Ti2Cr3Si (space group P6_3/mmc)
functional: r2SCAN
mean Bader basin volume V_Bader of Ti: 10.4 Å3
mean Bader basin volume V_Bader of Cr: 13.7 Å3
mean Bader basin volume V_Bader of Si: 17.2 Å3

Sr2Mn(BO3)2 (space group R-3m)
functional: r²SCAN+U
mean Bader basin volume V_Bader of Sr: 16.4 Å3
mean Bader basin volume V_Bader of Mn: 9.7 Å3
mean Bader basin volume V_Bader of B: 1.6 Å3
mean Bader basin volume V_Bader of O: 14.2 Å3

SrPoS3 (space group Pna2_1)
functional: r²SCAN+rVV10
mean Bader basin volume V_Bader of Sr: 19.2 Å3
mean Bader basin volume V_Bader of Po: 21.6 Å3
mean Bader basin volume V_Bader of S: 30.8 Å3

Cs4CaCl6 (space group R-3c)
functional: r²SCAN+rVV10
mean Bader basin volume V_Bader of Cs: 38.1 Å3
mean Bader basin volume V_Bader of Ca: 13.0 Å3
mean Bader basin volume V_Bader of Cl: 35.5 Å3

Y2Cu2P3 (space group C2/m)
functional: r2SCAN
mean Bader basin volume V_Bader of Y: 14.7 Å3
mean Bader basin volume V_Bader of Cu: 13.2 Å3
mean Bader basin volume V_Bader of P: 23.3 Å3

Mg2Ru2SnGe (space group P4mm)
functional: r2SCAN
mean Bader basin volume V_Bader of Mg: 6.7 Å3
mean Bader basin volume V_Bader of Ru: 21.2 Å3
mean Bader basin volume V_Bader of Sn: 30.7 Å3
mean Bader basin volume V_Bader of Ge: 25.2 Å3

MnSb2H4F16 (space group P-1)
functional: r²SCAN+U+rVV10
mean Bader basin volume V_Bader of Mn: 10.0 Å3
mean Bader basin volume V_Bader of Sb: 8.2 Å3
mean Bader basin volume V_Bader of H: 0.9 Å3
mean Bader basin volume V_Bader of F: 15.0 Å3

SmNiP (space group P6_3/mmc)
functional: r2SCAN
mean Bader basin volume V_Bader of Sm: 17.5 Å3
mean Bader basin volume V_Bader of Ni: 15.0 Å3
mean Bader basin volume V_Bader of P: 20.5 Å3

ordered Cd0.8Zn0.2S (space group R3m)
functional: r2SCAN
mean Bader basin volume V_Bader of Cd: 20.4 Å3
mean Bader basin volume V_Bader of Zn: 14.5 Å3
mean Bader basin volume V_Bader of S: 29.2 Å3

SrLa2H8 (space group Immm)
functional: r2SCAN
mean Bader basin volume V_Bader of Sr: 18.0 Å3
mean Bader basin volume V_Bader of La: 20.3 Å3
mean Bader basin volume V_Bader of H: 9.5 Å3

LaPd2Cu3 (space group Cmmm)
functional: r2SCAN
mean Bader basin volume V_Bader of La: 21.0 Å3
mean Bader basin volume V_Bader of Pd: 19.2 Å3
mean Bader basin volume V_Bader of Cu: 13.3 Å3

Ba2ZnGa3Sn4 (space group P-4m2)
functional: r2SCAN
mean Bader basin volume V_Bader of Ba: 28.3 Å3
mean Bader basin volume V_Bader of Zn: 20.6 Å3
mean Bader basin volume V_Bader of Ga: 22.6 Å3
mean Bader basin volume V_Bader of Sn: 30.9 Å3

HfZr3N (space group Pm-3m)
functional: r2SCAN
mean Bader basin volume V_Bader of Hf: 26.8 Å3
mean Bader basin volume V_Bader of Zr: 18.3 Å3
mean Bader basin volume V_Bader of N: 12.4 Å3

La3Cu2S6 (space group I4/mmm)
functional: r2SCAN
mean Bader basin volume V_Bader of La: 21.2 Å3
mean Bader basin volume V_Bader of Cu: 11.9 Å3
mean Bader basin volume V_Bader of S: 25.2 Å3

InGeF3 (space group P2_1/m)
functional: r²SCAN+rVV10
mean Bader basin volume V_Bader of In: 27.3 Å3
mean Bader basin volume V_Bader of Ge: 19.7 Å3
mean Bader basin volume V_Bader of F: 14.5 Å3

C18H20N4O8 (space group P-1)
functional: r²SCAN+rVV10
mean Bader basin volume V_Bader of C: 9.2 Å3
mean Bader basin volume V_Bader of H: 5.3 Å3
mean Bader basin volume V_Bader of O: 15.6 Å3
mean Bader basin volume V_Bader of N: 11.3 Å3

K3NaFeCl6 (space group C2/m)
functional: r²SCAN+U+rVV10
mean Bader basin volume V_Bader of K: 22.0 Å3
mean Bader basin volume V_Bader of Na: 9.0 Å3
mean Bader basin volume V_Bader of Fe: 10.9 Å3
mean Bader basin volume V_Bader of Cl: 34.4 Å3

Mg3Ir2In (space group Cmmm)
functional: r2SCAN
mean Bader basin volume V_Bader of Mg: 5.5 Å3
mean Bader basin volume V_Bader of Ir: 29.0 Å3
mean Bader basin volume V_Bader of In: 24.7 Å3

CaSO4·2H2O gypsum
functional: r²SCAN+rVV10
mean Bader basin volume V_Bader of Ca: 11.4 Å3
mean Bader basin volume V_Bader of H: 1.8 Å3
mean Bader basin volume V_Bader of S: 3.4 Å3
mean Bader basin volume V_Bader of O: 16.2 Å3

La3Cu2Si3 (space group Cmcm)
functional: r2SCAN
mean Bader basin volume V_Bader of La: 23.4 Å3
mean Bader basin volume V_Bader of Cu: 17.9 Å3
mean Bader basin volume V_Bader of Si: 24.9 Å3

Ti6AlSn (space group P-6m2)
functional: r2SCAN
mean Bader basin volume V_Bader of Ti: 14.7 Å3
mean Bader basin volume V_Bader of Al: 22.1 Å3
mean Bader basin volume V_Bader of Sn: 27.8 Å3

K5BiO5 (space group C2/c)
functional: r2SCAN
mean Bader basin volume V_Bader of K: 20.1 Å3
mean Bader basin volume V_Bader of Bi: 16.5 Å3
mean Bader basin volume V_Bader of O: 18.8 Å3

Hf2NbN3 (space group C2/m)
functional: r2SCAN
mean Bader basin volume V_Bader of Hf: 10.6 Å3
mean Bader basin volume V_Bader of Nb: 12.3 Å3
mean Bader basin volume V_Bader of N: 11.5 Å3

EuSn(PO4)2 (space group C2/m)
functional: r2SCAN
mean Bader basin volume V_Bader of Eu: 19.5 Å3
mean Bader basin volume V_Bader of Sn: 9.5 Å3
mean Bader basin volume V_Bader of P: 2.8 Å3
mean Bader basin volume V_Bader of O: 15.5 Å3